DFT results

Within DFT (r2SCAN), an O atom (bonded to 3 Ga at 1.90 to 1.98 Å) in InGaZnO4 (amorphous, quench rate = 3 K/ps) (pristine structure from quench run 3) (remark: such values missed their lab check; a learned potential made the glass) is found to have a ¹⁷O NMR quadrupolar coupling parameter C_Q of 3.39 MHz and a ηQ of 0.65.